Formula, Symmetry, Case, Method, Remark, Result
bare C54-phase TiSi2(001), -, "Ti atom (bonded to 4 F, and to 2 Si of the surface) of intact adsorbed TiF4, coverage 0.64 per nm²", r2SCAN ΔSCF on r2SCAN+rVV10 geometries, "its lab check passed, but had no case like this; the thin slab distorts; the surface is metastable, as it has a lower form; its calibration, in a metal, may not carry over; less sure for a transition metal in a compound", "EB(Ti 2p3/2) (EF = 0, calibrated to one experimental line) 455.59 eV"
Ge on Si's site near the interface of HfO2/SiO2 on Si(001), -, "1.2 Å into the amorphous SiO2 from interface 2, the first interface of SiO2 with HfO2, at a site bonded to 4 O", DFT-HSE06, one site in one model, "net spin moment of the cell at charge -2 0.00 μ_B; minimum bond length at the Ge atom (Ge–O bond), charge state -2 1.816 Å; IAO atomic charge of Ge for the defect in charge state -2 0.90 e"
rutile TiO2, P42/mnm, "Al on Ti's site next to interstitial H, charge +1, spin 1/2, about C1 symmetry, nucleus: Ti with 6 O at 1.83 to 2.16 Å, 2.14 Å from the atom with the most spin", PBEsol on HSE06 geometries, -, "isotropic hyperfine parameter a for ⁴⁷Ti 1.97 MHz; axial component of the ⁴⁷Ti hyperfine tensor, (A∥ − a_iso)/2 -0.12 MHz; e²qQ/h of ⁴⁷Ti 17.3 MHz; spin density integrated over the atom's Voronoi cell -0.015 electrons"
reaction AlH2(acac)* → AlH(acac)* + H* on Al/Cu-terminated θ-CuAl2(101), -, acac: acetylacetonate, harmonic transition-state theory on RPBE//rev-vdW-DF2, the surface itself rearranges, "log10 of the forward rate constant in s⁻¹ at 200 °C 11.9; log10 of the forward rate constant in s⁻¹ at 300 °C 12.1; log10 of the forward rate constant in s⁻¹ at 400 °C 12.2; log10 of the site-normalized backward rate constant in s⁻¹ at unit coverages, 300 °C 9.0; log10 of the reactive sticking coefficient at 300 °C -8.6"